According to r2SCAN shifted to the HSE06 gap + spin-orbit coupling, tetragonal BrI<sub>4</sub>Na<sub>5</sub> (space group I4/mmm, No. 139) has an onset of direct absorption at 1 per μm of 4.50 eV, a calculated onset above band gap of 0.06 eV, an onset of direct absorption at 10 per μm of 5.75 eV, a direct absorption at 589 nm of 0.00 per μm and an efficiency of an ideal solar cell 0.5 μm thick by direct absorption of 0.0 %. According to r2SCAN, orthorhombic C<sub>7</sub>Mn<sub>2</sub>Sc<sub>5</sub> (space group Cmmm, No. 65) has a magnetic moment of 0.0 μB per atom.